Calculated properties

rock-salt SiC [#225] by GFN1-xTB (tight binding) -> energy relative to the P3m1 phase 823.3 meV/atom
ordered CdS0.25Se0.25Te0.5 [Pm, no. 6], -1.2% biaxial strain in the (001) plane by Stillinger-Weber (force field) -> strain-induced change in total energy 2.491 meV/atom, half-trace of the in-plane stress tensor (compression negative) -1.122 GPa